First-principles data

Within PBEsol on HSE06 geometries, hafnium at the lanthanum position next to strontium at the lanthanum position (Hf_La–Sr_La) in A-La2O3 (charge +1, spin 1/2, about C1 symmetry, nucleus: La with 7 O at 2.34 to 2.77 Å, 2.67 Å from the atom with the most spin) (remark: a lower, rearranged state exists; the isotropic part lacks core polarization) is found to have an isotropic HFCC for lanthanum-139 of -13.9 MHz and a b(¹³⁹La) (A∥ = a_iso + 2b) of 1.60 MHz.
Within HSE06, lanthanum at the zirconium position next to tungsten at the hafnium position (La_Zr–W_Hf) in ordered Hf0.5Zr0.5O2 (Pc) (polar orthorhombic phase, Hf and Zr in alternate (001) planes, charge -1, spin 1, about C1 symmetry, nucleus: La with 8 O at 2.24 to 2.90 Å, part of the defect, 3.76 Å from the atom with the most spin) (remark: hardly checked against measurements for such a metal; the isotropic part lacks core polarization) is found to have an isotropic HFCC for lanthanum-139 of -0.51 MHz and a b(¹³⁹La) (A∥ = a_iso + 2b) of -0.59 MHz.
Within r²SCAN on HSE06 geometries, lanthanum at the hafnium position next to tantalum at the hafnium position (La_Hf–Ta_Hf) in polar orthorhombic HfO2 (Pca21) (charge -3, spin 1/2, about C1 symmetry, nucleus: La with 8 O at 2.23 to 2.57 Å, part of the defect, 3.59 Å from the atom with the most spin) (remark: hardly checked against measurements for such a metal; the electron may be partly the host's own; the isotropic part lacks core polarization) is found to have an isotropic HFCC for lanthanum-139 of -0.04 MHz and a b(¹³⁹La) (A∥ = a_iso + 2b) of 0.55 MHz.